{"compound": "LaZn3Si", "space_group": "I4mm", "system": "(100) surface, 8.3 Å film", "method": "HSE06", "work function Φ [eV]": 3.69}
{"compound": "Nb3Rh(110)", "space_group": "Fm-3m", "system": "film thickness 6.8 Å", "method": "HISS+SOC", "work function Φ [eV]": 4.55}